Computed values

- CdSiCS in P3m1: DFT-PBE (remark: doubtful) electron band mass 0.31 m0